According to DFT-PBEsol, Cs2Rb2NI in Pm, monoclinic has an I-site bond distance averaged over the first neighbor shell of 3.781 angstrom.